With r2SCAN+rVV10, we obtain for tetragonal CsCdIn3 in I4mm a formation energy of -0.17 eV/atom. With DFT-r2SCAN, we obtain for mullite-type Al5O6(BO3) a formation energy of -3.20 eV/atom. Calculations on hexagonal TiSe2 in P-6m2 with r2SCAN+rVV10 yield a formation energy of -1.17 eV/atom. Calculations on beta-MoGe2 in I4/mmm with DFT-r2SCAN yield a formation energy of -0.10 eV/atom. With r2SCAN+rVV10, we obtain for tetragonal Y5Bi4Se in I4/m a formation energy of -1.31 eV/atom. With DFT-r2SCAN, we obtain for monoclinic Na3FeO3 in P2_1/c a formation energy of -1.67 eV/atom. Calculations on tetragonal ordered PtSe0.25S0.75 in I-42m with DFT-r2SCAN yield a formation energy of -0.49 eV/atom. With DFT-r2SCAN, we obtain for YFe4Al8 in I4/mmm a formation energy of -0.38 eV/atom. With DFT-r2SCAN, we obtain for Cu2InAlSe3S in P1 a formation energy of -0.69 eV/atom. With DFT-r2SCAN, we obtain for tetragonal HfMo2B2 in P4/mbm a formation energy of -0.51 eV/atom. With r2SCANh, we obtain for Na7SbO6 in R3 a formation energy of -1.58 eV/atom. Calculations on orthorhombic Fe5Co6Ga in Immm with DFT-r2SCAN yield a formation energy of -0.23 eV/atom. With r2SCAN+rVV10, we obtain for orthorhombic Sr3In2P4 in Pnnm a formation energy of -1.02 eV/atom. Calculations on scheelite ZrGeO4 with PBE0 yield a formation energy of -2.68 eV/atom. With r2SCAN+rVV10, we obtain for LiZnGaSe3 in Cm a formation energy of -0.95 eV/atom. With DFT-HSE06, we obtain for tetragonal SrMg14ZnO16 in P4/mmm a formation energy of -2.62 eV/atom. With DFT-r2SCAN, we obtain for monoclinic Sr9Cu2Zn4O14 in C2/m a formation energy of -2.38 eV/atom. With DFT-PBEsol, we obtain for Ca2LaN2 in R-3m a formation energy of -1.03 eV/atom. Calculations on tetragonal SrPd4Sb2 in I4/mcm with r2SCAN+rVV10 yield a formation energy of -0.66 eV/atom. Calculations on ZrGe2O6 in P-31m with DFT-r2SCAN yield a formation energy of -2.44 eV/atom. Calculations on β-Y2Si2O7 in C2/m with PBE0 yield a formation energy of -3.39 eV/atom. Calculations on orthorhombic Rh2HfSi in Cmcm with DFT-r2SCAN yield a formation energy of -1.04 eV/atom. Calculations on triclinic Zn6VO4(PO4)3 in P1 with DFT-r2SCAN yield a formation energy of -2.13 eV/atom. Calculations on orthorhombic PrGaSi in Cmcm with DFT-r2SCAN yield a formation energy of -0.48 eV/atom.